DFT results

We ran r2SCAN + T-matrix and Boltzmann transport on Ca at the C position (Ca_{C}) in zinc blende SiC (charge +3, 1 unpaired electron, Ca relaxed off the site, no free-carrier scattering, 1e20 defects/cm³, 300 K, relaxation-time approximation) (remark: this method missed its lab check on dopants that give free carriers; the defect's scattering is probably a little low; leaves out scattering by the defect's spin or reorientation; may not be converged in the phonon mesh) and found that its phonon frequency (below which 50% of the heat is carried) is 1.9 THz and its phonon mean free path (below which 50% of the heat is carried) is 3900 nm.
We ran PBEsol (partly with r2SCAN force constants) + T-matrix and Boltzmann transport on Au in an interstitial position (Au_{i}) in Si (charge +1, no free-carrier scattering, 1e20 defects/cm³, 300 K, relaxation-time approximation) (remark: the same calculation in r2SCAN missed its lab check on dopants that give free carriers; from a small supercell, whose images affect the defect strongly; rough, as an atom is too loosely held to be harmonic) and found that its phonon frequency (below which 50% of the heat is carried) is 2.6 THz and its phonon mean free path (below which 50% of the heat is carried) is 95 nm.
We ran PBEsol (partly with r2SCAN force constants) + T-matrix and Boltzmann transport on Fe at the Ga position (Fe_{Ga}) in GaAs (neutral, 5 unpaired electrons, 1e20 defects/cm³, 300 K, relaxation-time approximation) (remark: the same calculation in r2SCAN missed its lab check; leaves out scattering by the defect's spin or reorientation; the change in the bonds probably reaches beyond the atoms calculated) and found that its phonon frequency (below which 50% of the heat is carried) is 1.5 THz and its phonon mean free path (below which 50% of the heat is carried) is 200 nm.
When N at the As position (N_{As}) in zinc blende BAs (neutral, 1e20 defects/cm³, 300 K, relaxation-time approximation) is calculated with r2SCAN + T-matrix and Boltzmann transport (remark: this method missed its lab check), the phonon frequency (below which 50% of the heat is carried) is 3.6 THz and the phonon mean free path (below which 50% of the heat is carried) is 370 nm.